Computed values

LDA predicts that ZrPdSi (P63mc) has a mean atomic volume of 16 Å^3/atom.